First-principles data

According to PET-MAD-S 1.6 (machine-learned potential), orthorhombic TlHBr (Immm, no. 71) (remark: without LO-TO splitting) has a highest zone-center phonon frequency of 4419 cm-1.
According to LAK, hexagonal ZnTe (P6422, no. 181) (ε_[0001] = +2.25%, uniaxial) has an energy relative to the unstrained cell of 3.224 meV/atom and a uniaxial stress, positive in tension of 1.643 GPa.
At the PET-OMat-S+D3(BJ) (machine-learned potential) level, tetragonal ordered Cd0.25Zn0.75Se (P-4m2, no. 115) shows a mean lattice thermal conductivity at 300 K of 6.992 W/(m K), a lattice thermal conductivity across the c axis at 300 K of 7.718 W/(m K), a lattice thermal conductivity along the c axis at 300 K of 5.541 W/(m K) and a mean lattice thermal conductivity at 300 K with a single isotope of each element of 7.213 W/(m K).
At the r²SCAN+rVV10 level, orthorhombic Ni2Al (Cmc21, no. 36) (at 2.5 GPa) shows a density of states within about 0.2 eV of the Fermi level of 0.704 states/eV per atom.